First-principles data

compound & space group & theory & formation energy per atom [eV/atom] \\
\hline
ordered In$_{0.5}$Ga$_{0.5}$S & P4/mmm & DFT-PBEsol & -0.5 \\
TiSiO$_{4}$ (titanium orthosilicate) & P2 & DFT-PBEsol & -3.0 \\
CoPtPdNi & Pmmm & optB86b-vdW & 0.0 \\
Sc2AuSn & F-43m & DFT-PBEsol & -0.3 \\